Formula	Functional	Lowest exchange energy with the second layer [eV]	Barrier of O + H [eV]	Barrier of OH + H [eV]
Pt/Rh(111) at +1% strain, 25 °C, 10 Pa	RPBE	0.43	0.86	0.23